{"formula": "monoclinic P21/c ZrO2 with 18.8% cation-site Sm doping and 4.69% of O sites vacant for charge compensation", "case": "fully relaxed Zr26Sm6O61 supercell, one special quasi-random structure", "xc": "r2SCAN+rVV10", "mean Born effective charge of Sm [e]": 4.03, "mean Born effective charge of Zr [e]": 5.21, "mean Born effective charge of O [e]": -2.62}